DFT results

Cu5Co (P4/mmm, No. 123); EAM (force field); min. optical phonon freq. at Γ (imag. as negative) 84.63 1/cm
GaCd2LiSe4 (I-4, No. 82); r2SCAN; min. optical phonon freq. at Γ (imag. as negative) 50.54 1/cm
ZnCl2, sheet, -0.75% biaxial strain in its plane; r2SCAN; min. optical phonon freq. at Γ (imag. as negative) 119.4 1/cm
FeNiSn (F-43m); PBEsol; min. optical phonon freq. at Γ (imag. as negative) 177.4 1/cm
Cd2GeO4 (I4/mmm, No. 139); BEEF-vdW; min. optical phonon freq. at Γ (imag. as negative) -79.65 1/cm; E_onset (α = 10 μm⁻¹) 2.484 eV; 589 nm reflectivity 18.51 %; optical constant n at 589 nm 2.461; imaginary part of the refractive index at 589 nm 0.319; optical constant n at 193 nm 2.102
Ni8Pt3Fe (P2/m, No. 10); SevenNet-l3i5 (machine-learned potential); min. optical phonon freq. at Γ (imag. as negative) 71.85 1/cm
Mg6Cd2S5Te3 (P3m1, No. 156); PET-MAD-S 1.6 (machine-learned potential); min. optical phonon freq. at Γ (imag. as negative) 21.10 1/cm
Co8TiY3 (R3m, No. 160); PET-OMat-S (machine-learned potential); min. optical phonon freq. at Γ (imag. as negative) 66.62 1/cm
AlNi2V (P4/mmm, No. 123); PBEsol; min. optical phonon freq. at Γ (imag. as negative) 168.0 1/cm
AlNiLa (C2/m, No. 12); PBEsol; min. optical phonon freq. at Γ (imag. as negative) 79.99 1/cm
Ga5Ba5Si (P-6m2, No. 187); PET-OMAD-S (machine-learned potential); min. optical phonon freq. at Γ (imag. as negative) 45.32 1/cm
Zn3Fe2Mn (Cmmm, No. 65); PET-OMat-S (machine-learned potential); min. optical phonon freq. at Γ (imag. as negative) 148.4 1/cm
CaSc2CSn (P4/mmm); PET-OMAD-S (machine-learned potential); min. optical phonon freq. at Γ (imag. as negative) 109.0 1/cm
CdPb4Se2Te3 (I4mm, No. 107); GFN1-xTB (tight binding); min. optical phonon freq. at Γ (imag. as negative) -71.51 1/cm
PbH3BrClF (Pnma), at 4 GPa; rVV10; min. optical phonon freq. at Γ (imag. as negative) 24.35 1/cm
CuRhLa2B2N2 (P-4m2, No. 115); HSE06; min. optical phonon freq. at Γ (imag. as negative) 112.6 1/cm